DFT results

Mo(110) (clean surface), surface Mo atom (bonded to 10 Mo, and to Ru of the adsorbate; 0.1 Å above the adsorbate-free surface's top heavy atom) beside intact adsorbed (2,4-dimethylpentadienyl)(ethylcyclopentadienyl)ruthenium, surface coverage 0.89 nm⁻² / r²SCAN+rVV10 (remark: partly dissociated, with a bond stretched by over 18%) / d_min(Mo–Mo): 2.66 Å / maximum bond distance r_max(Mo–Mo): 3.18 Å / distance from surface Mo to the bonded Ru atom of the adsorbate: 3.17 Å